Calculated properties

Formula & Space group & Case & Theory & Remark & Result & observed \\
\hline
phosphorus(V) bromide & #57 & - & PBEsol+D3 & - & calculated minimum direct energy gap 1.882 eV & - \\
KBr3 & P-1 & (001) surface, 14.0 Å film & WC & - & electron affinity χ 4.17 eV & - \\
Ti5Pd & #65 & - & TPSS & - & DOS within ~0.4 eV of EF 1.468 states/eV per atom & - \\
CaCu3S3 & #148 & barium atom occupying a calcium lattice site, 1-in-8 replacement & OFR2 & - & DOS within ~0.4 eV of EF 0.655 states/eV per atom & - \\
ordered CuSi0.5Ge0.5O3 & #25 & - & SOGGA & doubtful: it includes the strain energy of another functional's geometry & E_form -1.50 eV atom⁻¹ & - \\
Ba3Sr4 & #139 & tantalum atom occupying a strontium lattice site (next to 6 Ba and 8 Sr), 1-in-20 replacement & HSE06 hybrid DFT & - & DOS within ~0.4 eV of EF 1.232 states/eV per atom & - \\
TiPtSe4 & C2/m & sheet, 2 layers & SOGGA & - & valence band maximum below the vacuum level 5.23 eV & - \\
(001)-oriented rock-salt potassium bromide surface & #225 & 16.4 Å thick & GW (G₀W₀@r2SCAN) & doubtful & calculated minimum direct energy gap 7.415 eV & bulk KBr (NaCl structure, Fm-3m): band gap 7.49 eV \\